DFT results

Task: estimate the r2SCAN on r2SCAN+rVV10 geometries result for one Ne atom in non-crystalline Al₃O₃N (min.-energy site, 1 cell, d(center–nearest atom) = 2.51 Å in pristine glass, min. contact d(Ne···O) = 2.61 Å) (remark: not checked against measurements; a learned potential made the glass).
Answer: solution energy E_sol (gas-phase reference, negative = bound) 0.24 eV

Q: What does optB86b-vdW on r2SCAN geometries give for Ge on Ti's site in Ti5Si3 [P63/mcm] (the lowest of the inequivalent sites) (remark: not checked against measurements)?
A: The solution energy of Ge relative to bulk Ge and bulk Ti is 2.07 eV.

Task: estimate the r2SCAN+rVV10 on r2SCAN geometries result for an extra Co atom in amorphous La2Hf2O7 (charge -1, Fermi level at mid-gap, mean over cells' lowest sites) (remark: not checked against measurements; a learned potential made the glass).
Answer: dissolution energy relative to bulk Co 3.48 eV and solution energy relative to a free cobalt atom -1.42 eV

Task: estimate the DD-PBE0 on r2SCAN geometries result for an Ag atom inserted into amorphous ZrSiO₄ (q = +2, E_F = E_g/2 above the VBM, average of the lowest-energy sites of all cells) (remark: not checked against measurements; a learned potential made the glass).
Answer: solution energy relative to a free silver atom 0.13 eV

Task: estimate the HSE06 on r2SCAN geometries result for an Rh atom inserted into amorphous Ga₂O₃ (q = -1, E_F = E_g/2 above the VBM, average of the lowest-energy sites of all cells) (remark: not checked against measurements; a learned potential made the glass; charge or spin leaves the guest in some cells; an electronic state is unsure).
Answer: solution energy relative to a free rhodium atom -0.65 eV

Q: What does RPBE on r2SCAN geometries give for interstitial Ga in Ta2C [P-3m1] (remark: not checked against measurements; it pushes an atom of C off its site)?
A: The dissolution energy of Ga, referenced to bulk Ga is 4.89 eV.

Task: estimate the r2SCAN result for interstitial He in Ni2Al3 [P-3m1] (most stable site, He next to 8 Al and 6 Ni, He taken from He gas) (remark: not checked against measurements).
Answer: E_sol (no ZPE) 1.72 eV and dissolution energy including zero-point vibrational energy 1.81 eV

Q: What does r2SCAN give for an Zn atom inserted into amorphous Zr₂Al₂O₇ (q = +2, E_F = E_g/2 above the VBM, average of the lowest-energy sites of all cells) (remark: not checked against measurements; a learned potential made the glass)?
A: The dissolution energy relative to bulk Zn is -0.13 eV and the solution energy relative to a free zinc atom is -1.61 eV.

Q: What does r2SCAN+rVV10 on rescaled r2SCAN geometries give for phosphorus trapped by the nitrogen vacancy in hexagonal TaN [P-62m, #189] (P with 5 Ta and 2 N neighbors, including N vacancy formation, chemical potentials from gaseous P2 for P and the pure element for N) (remark: not checked against measurements)?
A: The E_sol (no ZPE) is 3.41 eV and the ZPE-corrected solution energy (ZPE from r2SCAN) is 3.48 eV.

Task: estimate the r2SCAN result for a Sc_Nb center in hexagonal NbN [P-6m2, #187] (element-rich limits at μ_i = μ_i(pure element) or where a vacancy formation energy reaches zero, other compounds neglected) (remark: not checked against measurements).
Answer: heat of solution of bulk scandium at the Nb-rich limit -0.08 eV and heat of solution of bulk scandium at the N-rich limit -2.74 eV

Q: What does r2SCAN give for one excess Mn atom in hydrogenated a-SiCN at 39 at.% H (q = +3, E_F = E_g/2 above the VBM, average of the lowest-energy sites of all cells) (remark: not checked against measurements; the glass is a bond-switching model; charge or spin leaves the guest in some cells; the glass settled further in some cells)?
A: The dissolution energy relative to bulk Mn is 6.01 eV and the solution energy relative to a free manganese atom is 2.78 eV.

Q: What does PBEsol on r2SCAN geometries give for a Be_Hf center in cubic HfN [Fm-3m, #225] (remark: not checked against measurements)?
A: The solution energy of Be relative to bulk Be and bulk Hf is 2.69 eV.

Q: What does r2SCAN give for an Os_Si center in orthorhombic IrSi [Pnma, #62] (remark: not checked against measurements)?
A: The solution energy of Os relative to bulk Os and bulk Si is 3.92 eV.

Task: estimate the r2SCAN result for an extra La atom in amorphous SiO2 of ordinary density, built by bond switching (charge +3, Fermi level at mid-gap, mean over cells' lowest sites) (remark: not checked against measurements; the glass is a bond-switching model).
Answer: dissolution energy relative to bulk La 0.26 eV and solution energy relative to a free lanthanum atom -3.67 eV

Task: estimate the r2SCAN on r2SCAN+rVV10 geometries result for one N2 molecule in amorphous Na2Si2O5 (at one cell's lowest site, centred 2.44 Å from the nearest atom of the undisturbed glass, closest contact N to Na 2.48 Å) (remark: not checked against measurements; a learned potential made the glass).
Answer: solution energy E_sol (gas-phase reference, negative = bound) 0.17 eV

Q: What does r2SCAN on r2SCAN+rVV10 geometries give for one N2 molecule in amorphous GeSe2 (at one cell's lowest site, centred 3.3 Å from the nearest atom of the undisturbed glass, closest contact N to Se 3.42 Å) (remark: not checked against measurements; a learned potential made the glass)?
A: The solution energy E_sol (gas-phase reference, negative = bound) is 0.02 eV.